{"formula": "BaCaAs2", "sg": "P-6m2", "case": "-2% uniaxial strain along [1-100]", "xc": "SG4", "remark": "without LO-TO splitting", "highest-frequency Γ mode without LO–TO splitting [cm⁻¹]": 224}
{"formula": "ScInGe₂O₇", "sg": "C2", "case": "constrained to the YScGe₂O₇ lattice", "xc": "DFT (PBEsol)", "remark": "without LO-TO splitting", "highest-frequency Γ mode without LO–TO splitting [cm⁻¹]": 941}